DFT results

| Formula | Space group | Case | Functional | Result | experimental value |
|---|---|---|---|---|---|
| hexagonal CuAu3 | P63/mmc, #194 | - | r2SCAN+SOC | theoretical bandgap 0.00 eV | CuAu3 (ordered L1_2, Pm-3m): band gap 0 eV (metallic, no gap) |
| orthorhombic Sn3Pb5S8 | Pmm2, #25 | - | HSE06 hybrid DFT | theoretical largest spacing between adjacent energy levels near the Fermi level 0.390 eV; theoretical occupied-unoccupied gap 0.390 eV | - |
| ScAgTe2 | P-3m1 | (11-20) surface, 10.4 Å film | HSE06 hybrid DFT | electron affinity χ 4.13 eV | - |
| LaAuSi | P-6m2 | K substituting for La, 1 in 8 | DFT (PBEsol) | DOS near EF (about ±0.4 eV) 0.653 states/eV per atom | - |